First-principles data

When LaScSi₂ (Amm2, no. 38) is calculated with HSE06, the volume is 22.1 Å³ per atom.

When ScSbO₄ (P2/c, no. 13) is calculated with r2SCAN, the volume is 11.7 Å³ per atom.